Simulation summary

Compound, Space group, Case, Functional, Remark, Result
tetragonal PbTiO3, -, "Ag_Pb, 25% Ag doping", TASK, doubtful, net spin moment of the cell 0.005 μB; largest spin moment on one atom 0.001 μB
GaN, -, "Cd_Ga, on 1 of 18 sublattice sites", DFT-PBE, "doubtful: the moment doesn't fit the electron count, so bands are partly filled on this k-mesh", net spin moment of the cell 0.687 μB; largest spin moment on one atom 0.088 μB
willemite-II Si3N4, -, "neutral Vac_Si, supercell of 28 atoms", DFT-PBEsol, -, net spin moment of the cell 4 μB; largest spin moment on one atom 0.422 μB
defect chalcopyrite CdAl2Te4, -, "Pb_Al (site 2 of 2), on 1 of 10 sublattice sites", DFT (LDA), doubtful, net spin moment of the cell 0.000 μB; largest spin moment on one atom 0.000 μB
rhombohedral SiGe, "R3m, rhombohedral", "Mn_Si (next to 1 Ge and 3 Si), +2.4% biaxial strain in the (0001) plane (cubic {111}), 6.25% Mn substitution", DFT-PBEsol, -, net spin moment of the cell 3.009 μB; largest spin moment on one atom 2.954 μB
cubic CsRbMnF6, "F-43m, cubic", "Fe_Mn, on 1 of 4 sublattice sites", DFT-PBEsol, -, net spin moment of the cell 11 μB; largest spin moment on one atom 2.697 μB
monoclinic Hf3Zr3N4O6, "Cm, monoclinic", "vanadium atom occupying a Hf lattice site (site 3 of 3), 16.7% V doping", DFT (LDA), -, net spin moment of the cell 1 μB; largest spin moment on one atom 0.962 μB
orthorhombic Hg2SiO4, "Fddd, orthorhombic", "Ga_Si, on 1 of 4 sublattice sites", vdW-DF-cx, "doubtful: the moment doesn't fit the electron count, so bands are partly filled on this k-mesh", net spin moment of the cell 0.883 μB; largest spin moment on one atom 0.084 μB
wurtzite GaAs, P63mc, "Fe substituting for Ga, 12.5% Fe", DFT-PBEsol, "doubtful: the moment doesn't fit the electron count, so bands are partly filled on this k-mesh", net spin moment of the cell 3.123 μB; largest spin moment on one atom 2.616 μB
Mg2GeSiN4, Pc, "neutral Si vacancy, 32-atom cell", DFT-PBE, doubtful, net spin moment of the cell 4 μB
NiSb2O4, P42/mbc, "neutral Ni-on-Sb antisite, 28-atom cell", DFT-PBE, not the ground state; doubtful, net spin moment of the cell 5 μB; largest spin moment on one atom 1.376 μB
Ba4Ti2PtO10, Cmce, "neutral H interstitial, 34-atom cell", DFT-r2SCAN, -, net spin moment of the cell 1 μB; largest spin moment on one atom 0.445 μB
paraelectric SbSI, -, "Si_Sb, on 1 of 8 sublattice sites", r2SCAN+rVV10, -, net spin moment of the cell 1 μB; largest spin moment on one atom 0.264 μB
Sb4S3Te3, -, "N_S (5-fold site) in a sheet, on 1 of 6 sublattice sites", DFT-PBEsol, doubtful, net spin moment of the cell 0.275 μB; largest spin moment on one atom 0.048 μB
rock salt NaI, -, "Te_I, on 1 of 16 sublattice sites", DFT-PBE, -, net spin moment of the cell 1 μB; largest spin moment on one atom 0.301 μB
elpasolite Cs2LiLuCl6, -, "Ce_Lu, on 1 of 4 sublattice sites", SCAN, -, net spin moment of the cell 1 μB; largest spin moment on one atom 0.949 μB
rhombohedral Mg2GeHfO6, "R3, rhombohedral", "neutral Vac_Ge, supercell of 40 atoms", DFT (LDA), -, net spin moment of the cell 2.001 μB; largest spin moment on one atom 0.475 μB
InTe, -, "Cd substituting for In in a sheet, 1 in 18", r2SCAN+D3(BJ), doubtful, net spin moment of the cell 1 μB
orthorhombic Ga2AlB2N5, "Imm2, orthorhombic", "C_N (next to 2 B), on 1 of 25 sublattice sites", DFT-r2SCAN, -, net spin moment of the cell 1 μB; largest spin moment on one atom 0.299 μB
tetragonal MnFe2Co6Si3, "I4/mmm, tetragonal", "neutral Fe_Si (site 1 of 2), supercell of 24 atoms", DFT-PBE, -, net spin moment of the cell 35.99 μB; largest spin moment on one atom 3.045 μB
Ca4GeN4, P21/c, "Al substituting for Ge, 1 in 4", DFT-r2SCAN, -, net spin moment of the cell 0.999 μB; largest spin moment on one atom 0.190 μB
trigonal GeBi2Sb2Te7, "P3m1, trigonal", "Hf_Sb (site 1 of 2), on 1 of 6 sublattice sites", DFT-r2SCAN, doubtful, net spin moment of the cell 0.474 μB; largest spin moment on one atom 0.068 μB
rock salt BaSe, "Fm-3m, cubic", "neutral H_i, supercell of 32 atoms", PBE+D4, -, net spin moment of the cell 1 μB; largest spin moment on one atom 0.437 μB
rhombohedral LaYAlGaO6, "R3, rhombohedral", "Zn_Al, on 1 of 4 sublattice sites", DFT-r2SCAN, -, net spin moment of the cell 0.997 μB; largest spin moment on one atom 0.098 μB